- stannite Cu$_{2}$CdSnTe$_{4}$, (101) face, top layer half a layer of Cd, then Te: r2SCAN+rVV10 isotropic surface stress f (tensile positive) -0.2 N/m
- La$_{9}$Al$_{3}$O$_{2}$ (lanthanum aluminum oxide) in P-3m1, trigonal, (10-10) face, top layer half a layer of LaAl, then 2 La: r²SCAN isotropic surface stress f (tensile positive) 1.0 N/m
- ErRhSn intermetallic in P-62m, hexagonal, (10-10) face, top layer half a layer of ErRhSn, then Sn: r²SCAN isotropic surface stress f (tensile positive) 1.0 N/m
- BaPtGa$_{2}$ intermetallic in Cmcm, orthorhombic, (001) face, top layer Ga, then BaPt: r²SCAN isotropic surface stress f (tensile positive) -0.2 N/m
- Sc2RuZn3 in R-3m, (01-12) surface, ending in half a plane of Zn over Sc: r²SCAN isotropic surface stress f (tensile positive) 1.6 N/m
- La$_{2}$NiRh$_{2}$ intermetallic in Cmce, orthorhombic, (010) face, top layer La, then Rh: r²SCAN isotropic surface stress f (tensile positive) 1.0 N/m
- AlTa$_{2}$O$_{6}$ (aluminum tantalum oxide) in P4$_{2}$/mnm, tetragonal, (001) face, top layer TaO$_{2}$, then AlO$_{2}$: r²SCAN isotropic surface stress f (tensile positive) -0.1 N/m
- monoclinic RhBi$_{2}$, (001) face, top layer Bi, then Bi and Rh: r²SCAN isotropic surface stress f (tensile positive) 0.2 N/m